BaCmCl₅ [C2/c] was studied in r2SCAN+rVV10 shifted to the HSE06 gap, where its refractive index at long wavelengths equals 1.86, its electronic permittivity equals 3.44, its refractive index at 589 nm equals 1.88, its birefringence at long wavelengths equals 0.036, its birefringence at 589 nm equals 0.038 and its Abbe number equals 45.